Task: estimate the HSE result for manganese on the gallium site in wurtzite GaN (charge 0, spin 2, about C3v symmetry, nucleus: Ga with 4 N at 1.95 to 1.96 Å, 3.17 Å from the atom with the most spin, mean of 3 alike) (remark: the isotropic part lacks core polarization).
Answer: gallium-69 contact hyperfine constant 6.54 MHz and b(⁶⁹Ga) (axial hf term, A∥ = a + 2b) 0.56 MHz